Simulation summary

At the r2SCAN+D3(BJ) level, a (100) slab of orthorhombic BiGaO3 [Pnma, No. 62] (8.4 Å film) shows a CBM depth below vacuum of 3.0 eV. According to hybrid DFT (HSE06), Pb_Bi in a sheet of Bi2Sb2S3Te3 (1 in 4) (remark: doubtful) has a CBM depth below vacuum of 5.4 eV.